First-principles data

## Ir(111)-(2×2) with 0.25 ML of O in fcc sites, surface O atom (bonded to Ir, and to C of the adsorbate; 0.8 Å above the adsorbate-free surface's top heavy atom) beside intact adsorbed benzene, adsorption density 0.98 nm⁻²
r²SCAN+rVV10 results
remark: a bond of the surface opens
internuclear distance of the oxygen-iridium bond: 1.99 Å
O(surface)-C(adsorbate) bond distance: 1.40 Å